Computed values

PdPt3Sn8 in Pm-3m by r2SCAN-L -> energy of mixing from PtSn2 and PdSn2 in the Fm-3m structure 2.826 meV/atom